{"compound": "rhodochrosite (manganese carbonate)", "space_group": "#167", "method": "LAK", "maximum local spin moment [Bohr magnetons]": 4.577, "expt.": "ordered moment 5 μB (calcite, for Mn)"}
{"compound": "spinel cobalt gallate", "system": "+2% uniaxial strain parallel to [110]", "method": "revPBE", "maximum local spin moment [Bohr magnetons]": 2.618}
{"compound": "orthorhombic zirconium manganese phosphide (ZrMnP)", "space_group": "#62", "method": "GGA-PBE", "maximum local spin moment [Bohr magnetons]": 2.030}
{"compound": "tetragonal strontium hafnium manganese oxide (Sr2HfMnO6)", "space_group": "#123", "system": "(001) plane strained biaxially by +2.4%, remaining dimensions unchanged", "method": "RPBE", "remark": "not the ground state", "maximum local spin moment [Bohr magnetons]": 2.845}
{"compound": "cubic titanium niobium selenide (Ti3NbSe8)", "space_group": "#221", "system": "at a pressure of 4.5 GPa", "method": "RPBE", "maximum local spin moment [Bohr magnetons]": 0.376}
{"compound": "tetragonal CoSbO4", "space_group": "#119", "method": "GGA-PBE", "remark": "doubtful", "maximum local spin moment [Bohr magnetons]": 0.941}
{"compound": "Gd8O8S3Te", "space_group": "P4/mmm", "method": "PBE+U", "maximum local spin moment [Bohr magnetons]": 6.850}
{"compound": "orthorhombic rubidium manganese selenide (Rb2MnSe2)", "space_group": "#72", "method": "GGA-PBE", "maximum local spin moment [Bohr magnetons]": 4.238}
{"compound": "rhombohedral silver chromium telluride (AgCrTe2)", "space_group": "#160", "system": "(0001) plane strained biaxially by +3%, remaining dimensions unchanged", "method": "LDA (VWN)", "maximum local spin moment [Bohr magnetons]": 3.153}
{"compound": "tetragonal hafnium niobium titanium oxide (Hf2NbTiO8)", "space_group": "#111", "system": "-0.75% equibiaxial strain in (001)", "method": "DFT-LDA", "maximum local spin moment [Bohr magnetons]": 0.000}
{"compound": "orthorhombic hafnium zirconium vanadium oxide (Hf2ZrVO8)", "space_group": "#65", "method": "SCAN", "maximum local spin moment [Bohr magnetons]": 0.984}
{"compound": "cubic thallium cerium fluoride (Tl3CeF6)", "space_group": "#225", "method": "GGA-PBEsol", "maximum local spin moment [Bohr magnetons]": 0.648}
{"compound": "perovskite rubidium manganese fluoride", "method": "DFT-LDA", "maximum local spin moment [Bohr magnetons]": 4.763}
{"compound": "orthorhombic indium nickel antimonide (InNiSb)", "space_group": "#33", "method": "GGA-PBE", "maximum local spin moment [Bohr magnetons]": 0.000}
{"compound": "double perovskite Ca2GdTaO6", "method": "PBE+U", "maximum local spin moment [Bohr magnetons]": 6.840}
{"compound": "Eu3Ag3Sb4", "space_group": "I-43d", "method": "PBE+U", "maximum local spin moment [Bohr magnetons]": 6.730}
{"compound": "CsFeS2", "space_group": "Immm", "system": "+1.5% uniaxial strain along [010]", "method": "r²SCAN+rVV10", "maximum local spin moment [Bohr magnetons]": 3.271}
{"compound": "monoclinic copper nickel zirconium fluoride (Cu2NiZr2F14)", "space_group": "#12", "method": "r²SCAN", "maximum local spin moment [Bohr magnetons]": 1.780}
{"compound": "monoclinic CuCrOS", "space_group": "#6", "method": "GGA-PBEsol", "maximum local spin moment [Bohr magnetons]": 2.709}
{"compound": "Ca2Mn2N", "space_group": "P4/mmm", "method": "r²SCAN+rVV10", "remark": "doubtful: differences from other cells or methods may come from unequal k-meshes, smearings or other settings", "maximum local spin moment [Bohr magnetons]": 4.176}
{"compound": "orthorhombic ZnGeCrO4", "space_group": "#62", "method": "PBE+U", "maximum local spin moment [Bohr magnetons]": 3.740}
{"compound": "orthorhombic barium lanthanum manganese oxide (Ba2La2Mn4O11)", "space_group": "#65", "method": "r²SCAN", "maximum local spin moment [Bohr magnetons]": 3.740}
{"compound": "monoclinic bismuth vanadium niobium oxide (Bi3VNbO9)", "space_group": "#4", "method": "r²SCAN", "maximum local spin moment [Bohr magnetons]": 0.990}
{"compound": "BiFeO3", "space_group": "P4mm", "system": "-0.8% biaxial strain in the (001) plane", "method": "vdW-DF", "maximum local spin moment [Bohr magnetons]": 3.703, "expt.": "unstrained BiFeO3 (R3c): ordered moment 3.75 μB (for Fe)"}